Simulation summary

tetragonal Zn2SiS4 (space group I-42m, #121) by r²SCAN -> magnetic moment 0.00 μB per atom
tetragonal LiCaMgInTe4 (space group I-4, #82) by r²SCAN+rVV10 -> density 4.04 g/cm³, energy above competing phases 106 meV/atom, cohesive energy 3.29 eV/atom
tetragonal cupric nitrate (space group P4_12_12, #92) by r²SCAN+U+rVV10 -> formation energy -0.45 eV per atom; vs experiment: Cu(NO3)2 (phase not stated): formation enthalpy = -302.9 kJ/mol (298 K)
LiBiS2 (space group Fd-3m) by r²SCAN+rVV10 -> formation energy -0.87 eV per atom